Simulation summary

When FrKHfO<sub>3</sub> [Cmcm] is calculated with DFT-r2SCAN, the hole mass (along c) is 0.84 m_e, the hole mass (along b) is 11 m_e and the hole mass (along a) is 12 m_e.
We ran r2SCAN+rVV10 on PbDyAgCl<sub>6</sub> [P-31c] and found that its hole mass (in the ab plane) is 2.0 m_e and its hole mass (along c) is 2.3 m_e.
When Eu<sub>3</sub>(BO<sub>3</sub>)<sub>2</sub>F<sub>3</sub> [C2/c] is calculated with DFT-r2SCAN, the hole mass (at 2° from c) is 10 m_e and the hole mass (along b) is 21 m_e.
When TlGeSbO<sub>4</sub> [P2<sub>1</sub>/m] is calculated with r2SCAN+rVV10, the hole mass (along b) is 0.82 m_e, the hole mass (at 5° from c) is 1.9 m_e and the hole mass (at 5° from the normal to the bc plane) is 26 m_e.